DFT results

| Crystal | Space group | System | experimental value | Functional | Remark | Ionization potential (IP) [eV] |
|---|---|---|---|---|---|---|
| CdZnO2 (11-20) surface | R3m, no. 160 | slab thickness = 10.1 Å | - | PBE | - | 5.68 |
| RbAlO2 | Pna21 | (100) surface, 8.5 Å film | - | PBE | - | 3.10 |
| LaSi2TaO8 (100) surface | I-4m2, no. 119 | slab thickness = 10.3 Å | - | HSE06@PBE | - | 8.16 |
| Si3C2Ge (100) surface | Imm2, no. 44 | slab thickness = 9.7 Å | - | PBE+D3(BJ) | - | 5.24 |
| tetragonal barium peroxide (110) surface | I4/mmm, no. 139 | slab thickness = 13.3 Å | - | r2SCAN | - | 3.36 |
| Mg2CdZnS4 (11-20) surface | P3m1, no. 156 | slab thickness = 8.1 Å | - | RPBE | - | 6.06 |
| gallium(III) sulfide (Ga2S3) | R-3c, no. 167 | (11-20) facet, slab thickness = 6.2 Å | - | PBE | - | 6.17 |
| CaCl2 | - | (001) film, about 10 Å thick | - | LDA | - | 6.96 |
| Al5P2As3 (11-20) surface | R3m, no. 160 | slab thickness = 4.0 Å | - | PBE+D4 | - | 5.78 |
| wurtzite gallium phosphide (10-10) surface | - | slab thickness = 6.7 Å | GaP (F-43m): ionisation energy = 5.86 eV | WC | - | 5.38 |
| lanthanum copper oxysulfide (LaCuOS) | P-6m2, no. 187 | (11-20) facet, slab thickness = 8.0 Å | - | PBE+U+D3 | - | 3.68 |
| CdHgSe2 | P3m1 | (11-20) surface, 4.3 Å film | - | PW91 | - | 5.60 |
| Sn2SSe | Pmc21 | sheet, 4 layers | - | r2SCAN | doubtful | 4.62 |
| Ga5P4As | R3m | (11-20) surface, 5.8 Å film | - | PBEsol | - | 5.32 |
| PdSeS (010) surface | P2_1/c, no. 14 | slab thickness = 8.5 Å | - | PBE | - | 4.76 |
| barium zinc fluoride (BaZnF4) | Cmc2_1, no. 36 | (010) facet, slab thickness = 14.6 Å | - | PBEsol | - | 7.27 |